TaTiHf2S2Te5Se (Pm) was studied in rVV10, where its formation energy equals -0.86 eV per atom.
Within r2SCAN+D3(BJ), TaZr3Se7Te (Cm) is found to have a mean spacing of the layers of 6.325 Å.
The (100) surface of ZnSeF (C2) (10.2 Å film) was studied in r2SCAN+D3(BJ)-ATM, where its electron affinity equals 4.35 eV.
Within r2SCAN+D3(BJ), a K-for-Sr substitution (KSr) in SrP4 (P-1) (1/6 substitution) is found to have a substitution energy of 2.26 eV.
A (101) slab of Al3Pd2Co (P4/mmm) (11.1-Å-thick slab) was studied in DFT-PBEsol, where its work function equals 4.32 eV.
A (110) film of Fe2Ge (roughly 11 Å in thickness, outermost Fe sites occupied by Ru) was studied in BEEF-vdW, where its net magnetic moment equals 0.81 μB per atom.
A (100) slab of WTa2Si2 (P4/mbm) (13.1-Å-thick slab) was studied in DFT-r2SCAN, where its mean distance to the nearest neighbour equals 2.507 Å, its distance between the film's outermost nuclei equals 11.80 Å and its shortest distance between two atoms equals 2.406 Å.
Within OFR2, the neutral Ne interstitial (Ne(i)) in Sn3AlLa12 (P4/mmm) (32 atoms per supercell) is found to have a density of states within about 0.4 eV of the Fermi level of 1.120 states/eV per atom.